Calculated properties

C₆H₁₂N₂O₆P₂Zn₂ (No. 14) was studied in r²SCAN+rVV10 (remark: elastically unstable), where its elastic constant (C46) equals 19.0 GPa.

Within r2SCAN meta-GGA, N₂OTiZn₂ (No. 36) is found to have a nearest neighbours (Ti–N) of 1.84 Å, a nearest neighbours (Ti–O) of 1.93 Å and a nearest neighbours (Zn–N) of 1.98 Å.